DFT results

When Ca5V3O13 [P63/m] (at 300 K) is calculated with DFT-r2SCAN, the frequency at 50% cumulative lattice thermal conductivity for 100 nm grains is 66 cm⁻¹ and the frequency at 90% cumulative lattice thermal conductivity for 100 nm grains is 254 cm⁻¹.